Computed values

compound; method; remark; calculated optical gap E_opt from Tauc extrapolation [eV]; n (λ = 633 nm)
glassy 47.2Ta₂O₅-15.4Bi₂O₃-26TiO₂-11.4HfO₂ (mol%); r2SCAN with HSE06's shift; a learned potential made the glass; 4.20; 2.242